First-principles data

[SevenNet-l3i5 (machine-learned potential)] Sc2TaRh9 (P4/mmm), neutral scandium vacancy defect (Vac(Sc)), 48-site supercell, all Δμ = 0 relative to the elemental phases: formation energy = 4.12 eV
[DFT-r2SCAN] Ca2PtNiN (P4/mmm), neutral calcium antisite on the platinum site (Ca(Pt)), 30-site supercell, all Δμ = 0 relative to the elemental phases: formation energy = 2.64 eV
[DFT-r2SCAN] Li2BaCaP2 (P-3m1), neutral calcium vacancy defect (Vac(Ca)), 54-site supercell, all Δμ = 0 relative to the elemental phases: formation energy = 3.29 eV
[DFT-r2SCAN] TiPd4 (I4/m), neutral titanium antisite on the palladium site (Ti(Pd)), Pd-rich environment, 30 atoms per supercell: formation energy = 1.44 eV
[DFT-PBEsol] WMo3Cu2Al10 (Cmmm), neutral molybdenum antisite on the aluminum site (Mo(Al)) (next to 6 Al, 2 Cu, 2 Mo and 2 W), 32-site supercell, all Δμ = 0 relative to the elemental phases: formation energy = 2.03 eV
[DFT-HSE06] Mg3Cd2HgS6 (Cm), neutral sulfur vacancy defect (Vac(S)) (site 2 of 6), 36-site supercell, all Δμ = 0 relative to the elemental phases (remark: doubtful: it includes the strain energy of another functional's geometry): formation energy = 2.39 eV
[r2SCAN+D3(BJ)-ATM] Rb4Au2O (C2/m), neutral gold vacancy defect (Vac(Au)), 35-site supercell, all Δμ = 0 relative to the elemental phases (remark: doubtful: it includes the strain energy of another functional's geometry): formation energy = 0.62 eV
[DFT-r2SCAN] Ba2GeTe5 (Cm), neutral germanium vacancy defect (Vac(Ge)), 32-site supercell, all Δμ = 0 relative to the elemental phases (remark: doubtful: it includes the strain energy of another functional's geometry): formation energy = 0.36 eV
[DFT-PBEsol] ordered ZnS0.5Se0.5 (Pm), neutral sulfur antisite on the selenium site (S(Se)) (site 3 of 3), 24-site supercell, all Δμ = 0 relative to the elemental phases: formation energy = -0.29 eV
[r2SCAN+D3(BJ)] Hf2TaSnS8 (P3m1), neutral tin antisite on the hafnium site (Sn(Hf)) (site 1 of 2), 48-site supercell, all Δμ = 0 relative to the elemental phases: formation energy = 4.42 eV
[OFR2] Y3Pd2In3 (P31m), neutral yttrium antisite on the indium site (Y(In)), 24-site supercell, all Δμ = 0 relative to the elemental phases (remark: doubtful: it includes the strain energy of another functional's geometry): formation energy = 0.72 eV
[DFT-r2SCAN] La4Cu3Bi8 (P-4m2), neutral Cu vacancy (site 2 of 3), 30-atom cell, from the pure elements: formation energy = -0.22 eV
[r2SCAN+D3(BJ)] Cs2TaOCl5 (I4mm), neutral interstitial cesium (Cs(i)), 36-site supercell, all Δμ = 0 relative to the elemental phases (remark: doubtful: it includes the strain energy of another functional's geometry): formation energy = -1.20 eV
[DFT-HSE06] Cs2TaBr6 (Fm-3m), neutral tantalum vacancy defect (Vac(Ta)), 36-site supercell, all Δμ = 0 relative to the elemental phases (remark: doubtful: it includes the strain energy of another functional's geometry): formation energy = 3.12 eV
[DFT-HSE06] V2Al3 (C2/m), neutral vanadium antisite on the aluminum site (14-fold site), V-rich environment, 30 atoms per supercell (remark: doubtful: it includes the strain energy of another functional's geometry): formation energy = 0.31 eV
[optPBE-vdW] CsKCdSn (Amm2), neutral potassium antisite on the cesium site (K(Cs)), 32-site supercell, all Δμ = 0 relative to the elemental phases (remark: doubtful: it includes the strain energy of another functional's geometry): formation energy = -0.01 eV
[PET-OMat-S (machine-learned potential)] ordered W0.25Mo0.75C (Pmn21), neutral carbon vacancy defect (Vac(C)) (next to 4 Mo and 2 W), 32-site supercell, all Δμ = 0 relative to the elemental phases: formation energy = 2.41 eV
[DFT-PBEsol] tavorite LiCoSO4F, neutral fluorine vacancy defect (Vac(F)), 32-site supercell, all Δμ = 0 relative to the elemental phases: formation energy = 4.51 eV
[rMS-RPBEl] Mg15Mn (P-6m2), neutral magnesium vacancy defect (Vac(Mg)) (site 3 of 5), Mg-rich environment, 48 atoms per supercell (remark: doubtful: it includes the strain energy of another functional's geometry): formation energy = 0.81 eV
[SevenNet-0 (machine-learned potential)] HfZrTaSi6 (P2), neutral hafnium vacancy defect (Vac(Hf)), 36-site supercell, all Δμ = 0 relative to the elemental phases: formation energy = 2.99 eV
[DFT-PBEsol] CdZn3S3Te (R3m), neutral cadmium antisite on the zinc site (Cd(Zn)), 32-site supercell, all Δμ = 0 relative to the elemental phases: formation energy = 0.28 eV
[DFT-r2SCAN] VRu2Ga (Fm-3m), neutral ruthenium antisite on the gallium site (Ru(Ga)), 32-site supercell, all Δμ = 0 relative to the elemental phases: formation energy = 2.89 eV
[DFT-r2SCAN] Mo3VS5Se3 (P3m1), neutral selenium vacancy defect (Va(Se)) (site 2 of 3), 36-site supercell, all Δμ = 0 relative to the elemental phases (remark: doubtful: it includes the strain energy of another functional's geometry): formation energy = 2.59 eV
[DFT-r2SCAN] Y3PdIn5 (P31m), neutral indium antisite on the yttrium site (In(Y)), 27-site supercell, all Δμ = 0 relative to the elemental phases: formation energy = 2.27 eV
[DFT-PBEsol] Y8PtGe3Te4 (R-3m), neutral germanium vacancy defect (Vac(Ge)), 32-site supercell, all Δμ = 0 relative to the elemental phases: formation energy = 2.49 eV
[PET-OMat-S (machine-learned potential)] Ag2MoBr6, neutral Ag vacancy in a sheet, 36-atom cell, from the pure elements: formation energy = 0.43 eV
[DFT-HSE06] SrAu2In (P63/mmc), neutral Au vacancy, 32-atom cell, from the pure elements (remark: doubtful: it includes the strain energy of another functional's geometry): formation energy = 0.85 eV
[DFT-HSE06] Ti3GaN2 (P63/mmc), neutral gallium vacancy defect (Vac(Ga)), 48-site supercell, all Δμ = 0 relative to the elemental phases (remark: doubtful: it includes the strain energy of another functional's geometry): formation energy = 3.02 eV
[DFT (LDA)] TiNbCSn (P-3m1), neutral niobium vacancy defect (Vac(Nb)), 32-site supercell, all Δμ = 0 relative to the elemental phases (remark: doubtful: it includes the strain energy of another functional's geometry): formation energy = 3.27 eV
[r2SCAN+rVV10+SOC] MgLaCuZn (F-43m), neutral zinc antisite on the magnesium site (Zn(Mg)), 32-site supercell, all Δμ = 0 relative to the elemental phases: formation energy = 0.29 eV
[r2SCAN+D3(BJ)-ATM] VSn3S6Se2 (Cm), neutral selenium antisite on the tin site (Se(Sn)) (next to 4 S and 2 Se), 24-site supercell, all Δμ = 0 relative to the elemental phases (remark: doubtful: it includes the strain energy of another functional's geometry): formation energy = 2.01 eV
[DFT-PBEsol] Ag3VSe4 (P-43m), neutral silver vacancy defect (Va(Ag)), 32-site supercell, all Δμ = 0 relative to the elemental phases: formation energy = 0.51 eV